Computed values

| Formula | Symmetry | Case | Method | Remark | Result |
|---|---|---|---|---|---|
| Co13Pd | Cm | - | PBEsol | - | lattice constant a 9.097 Å; lattice constant b 2.498 Å; lattice constant c 13.47 Å |
| Mo2As3P | P1, triclinic | - | PET-OMat-S (machine-learned potential) | - | volume 17 Å³ per atom |
| uranium titanium oxide (UTi2O6) | C2/m, monoclinic | (110)-oriented surface, 13.7 Å thick layer | optPBE-vdW | doubtful | work function 4.2 eV |
| Rh6PtGa | C2/m | neutral Pt-on-Ga antisite, 32-atom cell, from the pure elements | optB88-vdW | doubtful: it includes the strain energy of another functional's geometry | formation energy 1.0 eV |
| samarium platinum silicide (SmPtSi) | I41md, tetragonal | (100)-oriented surface, 4.2 Å thick layer | PBEsol | - | work function 3.0 eV |
| intermetallic SrScIn (100) | P4/nmm, tetragonal | 4.9 Å thick layer | r2SCAN | - | electron affinity 2.4 eV |
| Cu3AgZn2Sn2S8 | P1, triclinic | - | r2SCAN | - | energy of mixing from Cu2ZnSnS4 and Ag2ZnSnS4 in the Pmc21 structure 5.380 meV/atom |
| BaAuO2 | P63/mmc | (11-20) surface, 6.3 Å film | WC | doubtful: a missing or small moment may come from starting with too little spin, or none | calculated band gap 0.0 eV |
| Hf4CuGa | P4/mcc | (101) surface, 8.1 Å film | optB88-vdW | doubtful: it includes the strain energy of another functional's geometry | surface energy 1.9 J/m² |
| lithium cerium bismuth arsenide (Li6Ce2Bi3As) | Cm, monoclinic | - | PBEsol | - | largest spin moment on one atom 0.912 μB; energy of mixing from Li3CeAs2 and Li3CeBi2 in the P-3m1 structure 17.36 meV/atom; density of states within about 0.4 eV of the Fermi level 1.668 states/eV per atom; spin polarisation near the Fermi level 74.80 % |
| zirconium tin telluride (Zr3SnTe8) | P63mc, hexagonal | neutral missing Zr atom (VZr), 24-atom simulation cell | PBEsol | - | density of states within about 0.4 eV of the Fermi level 0.402 states/eV per atom |
| Ga4AlN2P3 | R3m, rhombohedral | - | HSE06 | - | calculated band gap 0.0 eV |